Calculated properties

| Formula | Space group | Case | Functional | Remark | Result |
|---|---|---|---|---|---|
| TaN | P-6m2 | dissolved Ru, rich limits set by the pure elements or spontaneous vacancies, ignoring other compounds | PBEsol on r²SCAN geometries | the same calculation in r2SCAN missed its lab check | Q (V_Ta mechanism, equilibrium, Ta-rich, from the most stable site) 6.27 eV; N-rich equilibrium activation enthalpy of diffusion via V_Ta, with its most stable site as the zero of energy 3.60 eV |
| TaSi2 | P6222 | dissolved Co, rich limits set by the pure elements or spontaneous vacancies, ignoring other compounds | PBEsol on r²SCAN geometries | the same calculation in r2SCAN missed its lab check; this route is in doubt | Q (V_Ta mechanism, equilibrium, Ta-rich, from the most stable site) 10.10 eV; Si-rich equilibrium activation enthalpy of diffusion via V_Ta, with its most stable site as the zero of energy 6.65 eV |